First-principles data

- Ga2Al2BaO7 (P63/m), under 3 GPa: HSE relative volume variation -1.793 %